Simulation summary

The (10-11) surface of D024 ZrPd3 (space group P63/mmc) was studied in DFT-r2SCAN, where its surface energy equals 1.96 J/m².

Within r2SCAN+rVV10, the Cu$_2$MgGeTe$_4$(0 0 1) surface (space group I$\bar{4}$2m) is found to have a surface energy of 0.45 J/m².

Within DFT-r2SCAN, the (1 1 1) facet of iron iridium boride Fe$_2$IrB$_2$ (space group P4/mbm) is found to have a surface energy of 2.25 J/m².

Within DFT-r2SCAN, the intermetallic Ta$_4$W$_3$(1 0 7) surface (space group I4/mmm) is found to have a surface energy of 2.97 J/m².

Within DFT-r2SCAN, the (0 0 1) facet of zirconium phosphide Zr$_3$P (space group P4$_2$/n) is found to have a surface energy of 1.88 J/m².

The (11-2) surface of GdSbBr6 (space group C2) was studied in r2SCAN+rVV10, where its surface energy equals 0.20 J/m².

Within DFT-r2SCAN, the intermetallic CeRuRh(1 0 1) surface (space group Imma) is found to have a surface energy of 1.57 J/m².

the intermetallic K$_3$Bi$_2$(1 1 1) surface (space group C2/c) was studied in r2SCAN+rVV10, where its surface energy equals 0.31 J/m².